Calculated properties

PET-OMAD-S (machine-learned potential) gives Mg2Cd2ZnTe5 [R3m] a bulk modulus of 39 GPa.

AM05 gives MgTaN2 [R-3m] a density of electronic states g(E) within roughly 0.2 eV on either side of the Fermi level of 0.256 states/eV per atom and a mean carrier speed at the Fermi energy of 6.821 10⁵ m/s.

DFT (r2SCAN) predicts that moganite (SiO2) [C2/c] has an average distance from Si to its 4 nearest neighbors of 1.614 Å.

MACE-MPA-0 (machine-learned potential) predicts that MgHgSn2P4 [I-4] (-0.8% uniaxial strain along [001]) (remark: without LO-TO splitting) has an ω_max(Γ) of 346 cm-1.